First-principles data

AlSc3O6 [R3] by PBEsol (remark: doubtful: it includes the strain energy of another functional's geometry) → energy of formation -3.45 eV per atom
MnNiCl4, 2D form by HSE06 → largest spin moment on one atom 4.448 μB
CdNiS2 [R3m] by PET-OMat-S (machine-learned potential) → volume 20.4 Å³ per atom
PbSi2Ge3 [Cm] by MACE-MPA-0 (machine-learned potential) → bulk modulus 54 GPa
LaBiAl2O6 [Imm2] by HSE06@PBE → calculated smallest direct gap 5.039 eV
WMo2N3 [C2/m], C2/m configuration, 50% heteroatomic pairs by r2SCAN → volume 10.0 Å³ per atom
1T-VTe2, uniaxially strained by +1% along [0001] by PBE+D3(BJ) → lattice constant a 3.563 Å, lattice constant c 6.394 Å, density 7.233 g/cm³, mean distance to the nearest neighbour 2.675 Å, shortest distance from Te to its first shell of neighbours 2.675 Å, longest distance from Te to its first shell of neighbours 2.675 Å [lab value: unstrained VTe2 (CdI2 type, P-3m1): a = 3.689, c = 6.405 Å]
Pb3GeSe4 [Cm], at 3 GPa by vdW-DF-cx → calculated band gap 0.38 eV